Q: What does rev-vdW-DF2 give for the band of the Si-H stretch of SiH bonded to four Mo (one mode per cell) at the reacting site after the step SiH2* → SiH* + H* (earlier: SiH4 dissociates at its bond to H, then the fragment gives H to the face) on clean (110) surface of molybdenum (A_cell = 1.1 nm²) (remark: such values missed their lab check in r2SCAN+rVV10; the product may have lower forms)?
A: The wave number (harmonic) is 2086 cm-1.

Q: What does r2SCAN give for the H–Al complex (Hᵢ–Al_Ti) in rutile titanium dioxide (charge 0, C1 symmetry, local vibrational mode: the highest of 2, mainly a stretch of O-H) (remark: the perfect host has unstable modes in r2SCAN)?
A: The anharmonic fundamental frequency in the independent-mode approximation is 3355 cm-1, the first overtone ν02 (anharmonic) is 6496 cm-1, the anharmonic fundamental frequency with H replaced by D is 2481 cm-1, the hydrogen-to-deuterium ratio of anharmonic vibrational wavenumbers is 1.352 and the (ν_anh − ν_harm)/ν_harm is -5.5 %.

Task: estimate the r2SCAN ΔSCF result for a Ti atom (bonded to 1 O at 1.97 Å and 5 N at 2.05 to 2.21 Å; bonded to the added O; in the electrode's outer plane) at interstitial O (1.9 Å into the amorphous Al2O3 from the electrode's outer plane) in a stack of non-crystalline Al₂O₃ confined between the (001) faces of two TiN electrodes (remark: atoms' shifts narrowly missed their lab check; one small model of the interface; the stack has a lower, rebuilt form; includes a wider rearrangement of the stack).
Answer: Ti 2p3/2 BE (vs. EF, calibrated to one measured line) 455.39 eV and EB(Ti 2p) − mean EB(Ti 2p, defect-free electrode interior) 0.21 eV

Q: What does PBEsol on r2SCAN geometries give for an Hf atom occupying an W site in amorphous W₅₀Si₂₀N₃₀ (arithmetic mean over sites) (remark: not checked against measurements; a learned potential made the glass; some hops end in hardly any well; sites were chosen for an easy hop of the host's atom)?
A: The vacancy-mediated migration barrier into an adjacent W vacancy is 0.83 eV.

Q: What does r2SCAN give for the vacancy–Ca complex (VO–CaLa) in rhombohedral perovskite lanthanum aluminate (in the q = +1 charge state) (remark: such values missed their lab check)?
A: The initial-state O 1s core-level shift (CLS) in binding energy vs. pristine bulk, mean over 2 atoms 2.2 Å from the defect centre is 0.29 eV, the initial-state O 1s core-level shift (CLS) in binding energy vs. pristine bulk, mean over 2 atoms 2.4 Å from the defect centre is 0.29 eV, the initial-state O 1s core-level shift (CLS) in binding energy vs. pristine bulk, mean over 2 atoms 3.3 Å from the defect centre is -0.06 eV, the O 1s XPS binding energy shift from the pristine host (initial-state approximation, one atom 3.4 Å away from the defect center) is -0.01 eV, the initial-state ΔEB(O 1s), defective minus perfect crystal, for a single atom 3.5 Å from the defect centre (lower signed value of 2 site types there) is 0.00 eV and the initial-state ΔEB(O 1s) w.r.t. perfect crystal (avg. of 4 atoms at r = 3.5 Å from defect center, higher-valued of 2 site types at this r) is 0.35 eV.

Task: estimate the r2SCAN+rVV10 result for a neutral B atom on Ga's site in H-passivated GaN(0001̄) (H coverage of 3/4 monolayer, surface supercell of 1.05 nm²).
Answer: average B–host bond length for B in the second atomic layer 1.62 Å, fourth-layer mean B–host bond length 1.66 Å and average B–host bond length for B in the sixth atomic layer 1.67 Å

Task: estimate the r2SCAN result for the Zn–Ta complex (ZnSn–TaSn) in rutile tin dioxide (ground-state structure at each charge state q) (remark: not checked against measurements).
Answer: lowest principal value of the defect elastic dipole, q = -1, Fermi energy at the valence-band maximum (expansion positive) -3.4 eV, elastic dipole P_mid (intermediate eigenvalue, positive for outward expansion of the crystal), charge -1, EF = VBM -2.3 eV and maximum principal elastic dipole, charge -1, EF − E_VBM = 0 (positive for expansion) 1.3 eV

Task: estimate the PBEsol ΔSCF on r2SCAN+rVV10 geometries result for a C atom (in C3H9Si; bonded to 3 H and Si; C-Si 1.88 Å) of reacted SiHMe3 (split into C3H9Si (on Hf and O) and H (on Hf)) on bare monoclinic-phase HfO₂ (001) substrate (0.95 nm⁻² coverage) (remark: its lab check passed, but had no case like this; the surface is metastable, as it has a lower form; other products may be lower).
Answer: C 1s BE (vs. E_vac of the adsorbate-free surface, one-point calibration to experiment) 289.94 eV